Calculated properties

Task: estimate the r2SCAN result for F grain-boundary diffusion in the (20-21)[1-210] symmetric tilt GB of HCP Ru (remark: this method missed its lab check).
Answer: energy of F in the substitutional position above its ground-state configuration there 0.00 eV, excess energy of the F_Ru–V_Ru defect complex over the most favorable F state there 1.13 eV and energy of interstitial F above the most favourable F configuration there 1.33 eV

Task: estimate the RPBE result for interfacial diffusion of F at the Mo(110)/TiN(111) coincidence interface with Ti-terminated TiN (near-coincidence 14:13 cell, rotated through 0.8°, TiN layer under 0.2% and -2.7% in-plane strain) (remark: the same calculation in r2SCAN missed its lab check; an idealized interface).
Answer: energy of F in the substitutional position above its ground-state configuration there 0.93 eV and energy of interstitial F above the most favourable F configuration there 0.00 eV

Task: estimate the PBEsol result for volume diffusion of F in fcc Rh (remark: the same calculation in r2SCAN missed its lab check).
Answer: energy of F in the substitutional position above its ground-state configuration there 0.00 eV, excess energy of the F_Rh–V_Rh defect complex over the most favorable F state there 0.96 eV and energy of interstitial F above the most favourable F configuration there 1.62 eV

Q: What does r2SCAN give for F diffusion along the Σ3 (110) twist grain boundary in bcc W (remark: this method missed its lab check)?
A: The energy of F in the substitutional position above its ground-state configuration there is 0.00 eV and the energy of interstitial F above the most favourable F configuration there is 0.29 eV.

Q: What does RPBE give for migration of fluorine in the plane of the coincidence interface between Rh(111) and the N-terminated (111) face of TiN (near-coincidence 16:13 cell, rotated through 13.9°, TiN layer under -0.4% and -0.4% in-plane strain) (remark: the same calculation in r2SCAN missed its lab check; an idealized interface)?
A: The energy of F in the substitutional position above its ground-state configuration there is 0.19 eV and the excess energy of the F_Rh–V_Rh defect complex over the most favorable F state there is 0.00 eV.